Within r2SCAN meta-GGA, BaSrCaWO6 in Cm is found to have a largest normal-mode wavenumber at the simulation cell's Brillouin-zone center of 824.6 cm^-1.
Within SevenNet-0 (machine-learned potential), WAuSe₄ in #10 (on the lattice of CrAuSe4) is found to have a largest normal-mode wavenumber at the simulation cell's Brillouin-zone center of 193.1 cm^-1.
Within rVV10, FeAs₂O in #26 (-3.6% uniaxial strain along [100], other dimensions held) is found to have a largest normal-mode wavenumber at the simulation cell's Brillouin-zone center of 529.7 cm^-1, a largest on-site spin moment of 2.809 μ_B and a stress along the uniaxial loading direction (positive for tension) of -4.647 GPa.
Within Hartree-Fock, SrCaNb₂N₂O₄ in #107 is found to have a largest normal-mode wavenumber at the simulation cell's Brillouin-zone center of 1043 cm^-1.
WSTe in #6 was studied in rVV10, where its largest normal-mode wavenumber at the simulation cell's Brillouin-zone center equals 375.6 cm^-1.
Within HSE06 hybrid DFT, AgInGa₄TeS₃Se₄ in #8 is found to have a largest normal-mode wavenumber at the simulation cell's Brillouin-zone center of 340.2 cm^-1 and a mixing enthalpy with respect to P4̄2m AgInGa₄S₄Se₄ and P4̄2m AgInGa₄Te₄Se₄ of 0.215 meV atom⁻¹.
Within DFT (PBEsol), K₂H₂TeS in #8 is found to have a largest normal-mode wavenumber at the simulation cell's Brillouin-zone center of 3950 cm^-1 and a mixing enthalpy with respect to P1 KHTe and P1 KHS of 9.861 meV atom⁻¹.
BaSiCl6 in Fm-3m was studied in r2SCAN meta-GGA, where its largest normal-mode wavenumber at the simulation cell's Brillouin-zone center equals 377.2 cm^-1.
Within BEEF-vdW, MgCdSe2 in I-42d is found to have a largest normal-mode wavenumber at the simulation cell's Brillouin-zone center of 267.7 cm^-1.
Within DFT-LDA, Hg₃STeSe in #9 is found to have a largest normal-mode wavenumber at the simulation cell's Brillouin-zone center of 265.2 cm^-1 and a mixing enthalpy with respect to Cc Hg₃SSe₂ and Cc Hg₃STe₂ of 2.373 meV atom⁻¹.
In5Si in P2/m was studied in PET-OMat-S (machine-learned potential), where its largest normal-mode wavenumber at the simulation cell's Brillouin-zone center equals 218.3 cm^-1.
Within HSE06 hybrid DFT, LaTlSTe in R3m is found to have a largest normal-mode wavenumber at the simulation cell's Brillouin-zone center of 217.3 cm^-1.